Computed values

Cs₂LiAl₃F₁₂ [R3̄m] / DFT (PBE) / density 3.72 g/cm³ / energy above competing phases -21 meV/atom / cohesive energy 4.88 eV/atom
MoAlB MAB phase / DFT (r2SCAN) / density 6.41 g/cm³ / energy above competing phases -44 meV/atom / cohesive energy 5.62 eV/atom / states at Fermi level 0.22 per eV per atom; vs measured: density = 6.373 g/cm³
SrBeGe₂S₆ [P1] / DFT (r2SCAN) / density 3.30 g/cm³ / energy above competing phases 35 meV/atom / cohesive energy 4.07 eV/atom
copper(II) perrhenate [C2/m] / DFT (r2SCAN) / density 5.41 g/cm³ / energy above competing phases -67 meV/atom / cohesive energy 5.34 eV/atom
Bi3O4Cl [P4/mmm] / r²SCAN+rVV10 / density 8.75 g/cm³ / energy above competing phases -11 meV/atom / cohesive energy 3.93 eV/atom
PSI₃ [R3m] / optB86b-vdW / density 3.54 g/cm³ / energy above competing phases 117 meV/atom
SrB₂O₃F₂ [P6₃cm] / DFT (r2SCAN) / density 4.12 g/cm³ / energy above competing phases 16 meV/atom / cohesive energy 6.24 eV/atom
Li₂TaC₂ [P3̄m1] / DFT (PBE) / density 6.93 g/cm³ / energy above competing phases 282 meV/atom / cohesive energy 5.37 eV/atom / states at Fermi level 0.45 per eV per atom
PdBi [Cmcm] / DFT (r2SCAN) / density 12.19 g/cm³ / cohesive energy 3.44 eV/atom / states at Fermi level 0.428 per eV per atom; vs measured: PdBi (sobolevskite, P63/mmc): density = 11.88 g/cm³ (X-ray density)
Ac3Pd4Bi [Pmmm] / DFT (r2SCAN) / density 10.20 g/cm³ / cohesive energy 4.56 eV/atom / states at Fermi level 0.487 per eV per atom
Ag3F8 [P-1] / DFT (r2SCAN) / density 4.75 g/cm³ / energy above competing phases 11 meV/atom / cohesive energy 2.63 eV/atom
K₄MnAsCl₃ [P4/nmm] / DFT (PBE) / density 2.41 g/cm³ / energy above competing phases 13 meV/atom / cohesive energy 3.07 eV/atom
calcium cyanamide [R3̄m] / DFT (PBE) / density 2.24 g/cm³ / energy above competing phases -405 meV/atom / cohesive energy 5.96 eV/atom; vs measured: density = 2.29 g/cm³ (hexagonal, 298 K)
osmium trioxide [Pm3̄m] / DFT (r2SCAN) / density 7.63 g/cm³ / cohesive energy 5.21 eV/atom / states at Fermi level 0.37 per eV per atom
MgBeH₄ [Ama2] / DFT (r2SCAN) / density 1.04 g/cm³ / energy above competing phases 38 meV/atom / cohesive energy 2.62 eV/atom
UTaN3 [Pnma] / DFT (PBE) / density 12.50 g/cm³ / cohesive energy 7.25 eV/atom / states at Fermi level 0.32 per eV per atom